Simulation summary

RPBE//rev-vdW-DF2 gives the reaction cyclo[C(CHCH)CHCHCHCH]* → CHCHCHCHCCHCH* on Rh(100) an activation barrier relative to the adsorbed reactant of 1.07 eV.
RPBE//rev-vdW-DF2 gives the reaction N2H4* → 2 NH2* on Ru(0001) precovered with 1.9 (MeCp) per nm² (1.59 nm² cell) an activation barrier relative to the adsorbed reactant of 0.43 eV and an E<sub>a</sub> of the reverse step, with the products adsorbed apart as the reference of 2.03 eV.